With ωB97M-V/SMD//B3LYP-D4 with no outer waters, we obtain for the [Zr(H$_{2}$O)$_{8}$]⁴⁺ ion in water (square antiprismatic, singlet) an IAO net charge q(Zr) of 1.92 e, an IAO group charge averaged over the water ligands of 0.26 e and a charge of the most positive hydrogen atom in the intrinsic atomic orbital basis of 0.458 e.
With ωB97M-V/SMD//B3LYP-D4 with no outer waters, we obtain for [Zr(H$_{3}$SiO$_{4}$)(OH)$_{3}$(H$_{2}$O)$_{2}$] dissolved in water (distorted octahedral, singlet, ligand bound by 1 O, protonated at O ×3; ligand, in any protonation state: silicate) an IAO net charge q(Zr) of 1.72 e, an IAO-derived net charge of bound H$_{3}$SiO$_{4}$ of -0.66 e, an average intrinsic atomic orbital (IAO) charge per OH ligand of -0.46 e, an IAO group charge averaged over the water ligands of 0.16 e and a charge of the most positive hydrogen atom in the intrinsic atomic orbital basis of 0.437 e.
With ωB97M-V/SMD//B3LYP-D4 with no outer waters, we obtain for aqueous [ZrF(OH)2(H2O)4]⁺ (pentagonal bipyramidal, singlet) an IAO net charge q(Zr) of 1.77 e, an intrinsic atomic orbital (IAO) partial charge of the F ligand of -0.58 e, an IAO group charge averaged over the water ligands of 0.18 e, an average intrinsic atomic orbital (IAO) charge per OH ligand of -0.46 e and a charge of the most positive hydrogen atom in the intrinsic atomic orbital basis of 0.440 e.
Calculations on [Zr(NH$_{3}$)(OH)$_{2}$(H$_{2}$O)$_{5}$]²⁺ dissolved in water (dodecahedral, singlet) with ωB97M-V/SMD//B3LYP-D4 with no outer waters yield an IAO net charge q(Zr) of 1.75 e, an intrinsic atomic orbital charge on the ammonia ligand of 0.25 e, an average intrinsic atomic orbital (IAO) charge per OH ligand of -0.45 e, an IAO group charge averaged over the water ligands of 0.18 e and a charge of the most positive hydrogen atom in the intrinsic atomic orbital basis of 0.444 e.
Calculations on aqueous [ZrF5(H2O)]⁻ (octahedral, singlet) with ωB97M-V/SMD//B3LYP-D4 with no outer waters yield an IAO net charge q(Zr) of 1.89 e, a mean IAO charge of the coordinated fluorine atoms of -0.61 e, a net IAO charge on the coordinated water molecule of 0.17 e and a charge of the most positive hydrogen atom in the intrinsic atomic orbital basis of 0.441 e.